DFT results

## Cs2BiCl3F2 (Cmcm)
r²SCAN results
high-frequency dielectric constant: 3.03

## cubic LaLuMg₂ (Fm-3m)
linear response in PBEsol results
EPC constant λ: 0.41

## orthorhombic AcTe₂S (Cmcm)
r2SCAN+rVV10 results
D_calc: 7.05 g/cm3
signed distance to the hull of all other phases (positive above): -43 meV per atom
cohesion energy: 4.51 eV/atom
density of states at the Fermi level: 0.16 per eV per atom

## yttrium hypocarbide electride (R-3m)
r2SCAN+rVV10 results
spin polarization of the current (negative for minority spin): -13 %
rms electron velocity at the Fermi level: 3.65 10⁵ m/s
minimum plasma frequency over all directions: 1.70 eV
resistivity scaling figure of merit ρ_0 × λ: 29.3 10⁻¹⁶ Ω m²
resistivity–mean free path product along the most favorable axis: 23.0 10⁻¹⁶ Ω m²
ρ × λ (worst-case axis): 64.2 10⁻¹⁶ Ω m²

## monoclinic Sr₂HfTiO₆ (P2₁/c)
r²SCAN results
formation energy: -3.54 eV/atom

## RaBaZnN2 (P4/mmm)
HSE06 results
theoretical band gap: 1.10 eV

## orthorhombic Ca₃In₂N₄ (Pnnm)
a learned potential, harmonic, on a structure that the potential relaxed and DFT didn't results
lowest zone-center optical phonon frequency (MLIP, imaginary shown as negative): 61 cm^-1
ML-potential frequency of the top Gamma-point phonon excluding the LO shift: 565 cm^-1
lowest cell-doubling zone-boundary phonon frequency (MLIP, imaginary modes shown as negative): 21 cm^-1
wavenumber of the largest imaginary mode from a machine-learned force field (written as negative, 0 if absent): 0 cm^-1
upper limit of the phonon spectrum predicted by an ML potential: 627 cm^-1
average phonon frequency from a machine-learning interatomic potential: 290 cm^-1

## AuAlGeSe4 (C2)
r²SCAN results
D_calc: 5.25 g/cm3
signed distance to the hull of all other phases (positive above): 35 meV per atom
cohesion energy: 3.49 eV/atom

## orthorhombic Y₂Al (Pnma)
r²SCAN results
solar absorptance of a flat surface: 45 %
−ε′/ε″ (633 nm): 0.06
reflectivity R(λ = 633 nm): 53 %
luminous transmittance in daylight (10 nm film): 27 %
polarised reflectance contrast ΔR at 633 nm: 7 points
mean interband contribution to Im ε between 800 and 2500 nm: 33.9

## cubic La₄Ge₃ (I-43d)
r²SCAN results
total magnetic moment per atom: 0.00 μB per atom

## cubic Cs₂LiYF₆ (Fm-3m)
r²SCAN results
total magnetic moment per atom: 0.00 μB per atom

## PbSe (Cmcm)
r2SCAN+rVV10 results
remark: without LO-TO splitting
highest Γ-point phonon frequency: 144 cm^-1

## rhombohedral Ca₃Pt₄P₄ (R3)
the learned potential PET-MAD, at its own relaxed structure and not DFT's results
volume V after geometry optimisation with a machine-learned force field: 21.81 A^3/atom
MLFF-predicted E_form after MLFF relaxation: -1.068 eV/atom
MLIP energy above competing phases (MLIP-relaxed structures): 116 meV per atom

## MoP2 (P-6m2)
r²SCAN results
D_calc: 5.33 g/cm3
signed distance to the hull of all other phases (positive above): 9 meV per atom
cohesion energy: 4.68 eV/atom
density of states at the Fermi level: 0.02 per eV per atom

## LiTiNiGa (F-43m)
r2SCAN+rVV10 results
lowest optical phonon frequency at Γ: 213 cm^-1
ω_max(Γ) with LO–TO splitting: 485 cm^-1

## TiMoRe2 (Fm-3m)
r2SCAN, at 300 K with vibrations results
phonon-corrected volume V at 300 K from the r2SCAN meta-GGA: 15.14 A^3/atom

## W2ReSi2 (P4/mbm)
r²SCAN results
formation energy: 0.04 eV/atom

## ZnAl3HfN5 (P3m1)
r²SCAN results
total magnetic moment per atom: 0.00 μB per atom

## orthorhombic Ra₂Pd₃ (Immm)
r2SCAN+rVV10 results
cell volume per atom: 26.3 A^3/atom

## hexagonal YZn₃P₃ (P6₃/mmc)
DD-r2SCANH with spin-orbit coupling results
theoretical band gap: 0.80 eV

## trigonal dipotassium monoxide (K₂O) (P-3m1)
r2SCAN+rVV10 results
total magnetic moment per atom: 0.00 μB per atom

## rhombohedral SnAs₂Se₄ (R-3m)
r2SCAN+rVV10 results
remark: without LO-TO splitting
highest Γ-point phonon frequency: 229 cm^-1

## ThSbTe (P4/nmm)
rev-vdW-DF2 results
total magnetic moment per atom: 0.00 μB per atom

## tetragonal RaAl₂F₈ (I-42m)
HSE06 results
theoretical direct gap E_g^dir: 9.20 eV

## rhombohedral K₄MgAs₂ (R-3m)
r2SCAN+rVV10 results
cell volume per atom: 38.2 A^3/atom

## LiMg3Ge (P4/nmm)
r²SCAN results
D_calc: 2.33 g/cm3
signed distance to the hull of all other phases (positive above): 91 meV per atom
cohesion energy: 2.29 eV/atom
density of states at the Fermi level: 0.21 per eV per atom

## hexagonal Hf₂TlS (P-6m2)
PBEsol results
logarithmic average phonon frequency ω_log: 13.0 meV
λ × mean-squared phonon energy: 120 meV²

## hexagonal BaMo₃Te₃ (P6₃/m), wavelength: 633, thickness: 10
r2SCAN+rVV10 results
b* (yellowness/blueness): -2
C* value in CIELAB colour space: 3
solar absorptance of a flat surface: 61 %
luminous transmittance in daylight (10 nm film): 32 %
width of the hyperbolic energy window: 0.21 eV
polarised reflectance contrast ΔR at 633 nm: 3 points

## tetragonal ZnBe₄S₅ (I-4)
HSE06 results
total magnetic moment per atom: 0.00 μB per atom

## monoclinic TaICl₆ (C2)
HSE06 results
theoretical direct gap E_g^dir: 3.00 eV

## tetragonal NbBO₄ (I4₁/amd)
r²SCAN results
high-frequency dielectric constant: 5.46

## Hg2TaOF5 (Amm2)
HSE06 results
theoretical band gap: 3.88 eV